Benchmark for MgAl2O4 (Fd-3m)

Lattice thermal conductivity at 300 K: calculated: Boltzmann equation in PET-MAD, on a structure that the potential relaxed and DFT didn't, by the Boltzmann equation in a learned potential 33.51 W/(m K); Boltzmann equation in PET-OMat, on a structure that the potential relaxed and DFT didn't, by the Boltzmann equation in a learned potential 29.14 W/(m K) | experiment: 0.15 W/(cm K), or 15 W/(m K) (thermal conductivity, spinel, single crystal, 298 K); 14.6 W/(m K) (thermal conductivity, spinel, 300 K)